Computed values

## Y₄H₁₁F [Cm, No. 8]
PET-MAD-S 1.6 (machine-learned potential) results
incompressibility: 78 GPa

## In₆Sr₂Ge [P3̄m1, No. 164]
MACE-MPA-0 (machine-learned potential) results
incompressibility: 34 GPa

## Mg₄S₂SeTe [P3m1, No. 156]
PET-MAD-S 1.6 (machine-learned potential) results
incompressibility: 48 GPa

## Mo₂Ta₃CN₄ [P3m1, No. 156]
DFT-r2SCAN results
incompressibility: 357 GPa

## Zn₄MgS₃Se₂ [I4̄m2, No. 119]
PET-MAD-S 1.6 (machine-learned potential) results
incompressibility: 66 GPa

## Cu3Au-type Ir₃Sc, at 2 GPa
BEEF-vdW results
incompressibility: 244 GPa

## AlInSe₂ [Cm, No. 8]
DFT-PBEsol results
incompressibility: 24 GPa

## AlLiTl₂H₆ [Fm3̄m, No. 225]
DFT-PBEsol results
incompressibility: 39 GPa

## PtBa [P6₃/mmc, No. 194]
DFT-PBEsol results
incompressibility: 58 GPa

## PtNb [P4/nmm, No. 129], at the lattice parameters of NbCu
DFT-PBEsol results
incompressibility: 360 GPa

## Al₂Ir [Fm3̄m, No. 225]
DFT-r2SCAN results
incompressibility: 153 GPa

## TiMo [Fd-3m]
DFT-PBEsol results
incompressibility: 189 GPa

## Au₂BaSi [P6₃/mmc, No. 194]
PET-OMAD-S (machine-learned potential) results
incompressibility: 59 GPa

## GaV₂B [P6₃/mmc, No. 194]
DFT-PBEsol results
incompressibility: 171 GPa

## La₄SbP₂S [P2/m, No. 10]
DFT-PBEsol results
incompressibility: 74 GPa

## NiAu₅As [P4/mmm, No. 123]
DFT-HSE06 results
incompressibility: 118 GPa

## CuV4AlTe8 [P-42m]
PET-OMat-S (machine-learned potential) results
incompressibility: 22 GPa

## Ga₃Ni₂Mn [P4/mmm, No. 123], at the lattice parameters of MnNi₂Al₃
DFT-PBEsol results
incompressibility: 171 GPa

## InY₄S₃ [I4/mmm, No. 139]
DFT-PBEsol results
incompressibility: 82 GPa

## Pb₃AsClBr₂ [P4/mmm, No. 123]
PET-OMat-S (machine-learned potential) results
incompressibility: 33 GPa

## Ga₄Ir₂Mn [R3̄m, No. 166]
DFT-r2SCAN results
incompressibility: 164 GPa

## CaIn2Sb [P4/mmm], on the lattice of CaIn2Bi
DFT-PBEsol results
incompressibility: 35 GPa

## Ni₂Fe [Pnma, No. 62]
MACE-MPA-0 (machine-learned potential) results
incompressibility: 195 GPa

## Cu₃Au₄ [Immm, No. 71]
SevenNet-l3i5 (machine-learned potential) results
incompressibility: 133 GPa